Formula & Case & Theory & Average Z*_Born(Sr) [e] & Average Z*_Born(Zr) [e] & Average Z*_Born(O) [e] \\
\hline
tetragonal (P42/nmc) ZrO2 with Sr on 3.12% of the cation sites and compensating vacancies on 1.56% of the O sites & clamped to the polar phase's (001) plane at 0% biaxial strain, in its own lowest orientation, one quasi-random Zr31SrO63 cell & r2SCAN+rVV10 & 2.63 & 5.40 & -2.70 \\